Computed values

monoclinic Zn6TeSO4 (No. 8) by PW91 (remark: doubtful: it includes the strain energy of another functional's geometry) -> energy of mixing from Zn3SO2 and Zn3TeO2 in the Cmc21 structure 10.88 meV/atom
PbSnZnSe3 (P3m1), neutral Se vacancy (next to 3 Pb and 3 Sn), 24-atom cell, from the pure elements by PET-OMAD-S (machine-learned potential) (remark: doubtful: it includes the strain energy of another functional's geometry) -> formation energy 2.0 eV
As, (11-20) film, ca. 10 Å thick, outermost arsenic exchanged for antimony by DFT-HSE06 -> theoretical band gap 0.2 eV
trigonal Cd2ZnS3 (No. 156) by r2SCANh -> theoretical widest gap near the Fermi level 2.314 eV, theoretical gap between filled and empty levels 2.314 eV
rhombohedral In4AlP3Sb2 (No. 160) by PBE0 -> theoretical band gap 0.7 eV
alpha-Ti(11-20), 8.7 Å thick film by DFT-PBEsol (remark: doubtful) -> density of states within about 0.2 eV of the Fermi level 1.060 states/eV per atom
trigonal TaWSSe3 (No. 156), neutral Se antisite on the W site, 24-atom cell, μi = μi(pure element) by SevenNet-0 (machine-learned potential) (remark: doubtful: it includes the strain energy of another functional's geometry) -> formation energy 4.0 eV
tetragonal Ba2S3(110) (No. 109), 6.2 Å thick film by DFT-r2SCAN -> ionization energy 4.1 eV
TiS2 (P63/mmc), sheet, 1 layer by rev-vdW-DF2 -> cleavage energy 0.4 J/m2
LiCdPtSn (F-43m) by DFT-r2SCAN -> lattice constant a 6.545 Å, density 10.26 g/cm³, mean distance to the nearest neighbour 2.834 Å, shortest distance between two atoms 2.834 Å
monoclinic TaNbC2 (No. 12) by DFT-PBE -> density of states within about 0.4 eV of the Fermi level 0.315 states/eV per atom
CoFe (Cmmm), (010) surface, 15.9 Å film by DFT-PBEsol -> density of states within about 0.2 eV of the Fermi level 0.895 states/eV per atom, spin polarisation near the Fermi level -64.57 %, largest spin moment on one atom 2.819 μB
trigonal SnSi4C3Ge2 (No. 156), neutral Si antisite on the Ge site (3-fold site), 30-atom cell, μi = μi(pure element) by PET-OMAD-S (machine-learned potential) -> formation energy -0.2 eV
monoclinic HfTi2TaSi8 (No. 6) by DFT-PBEsol -> density of states within about 0.4 eV of the Fermi level 0.362 states/eV per atom
rhombohedral MgHgTe2 (No. 160), neutral interstitial Hg, 28-atom cell, μi = μi(pure element) by DFT-PBEsol -> formation energy 0.9 eV
tetragonal PaC2(001) (No. 139), 15.2 Å thick film by DFT-PBEsol -> density of states within about 0.2 eV of the Fermi level 0.945 states/eV per atom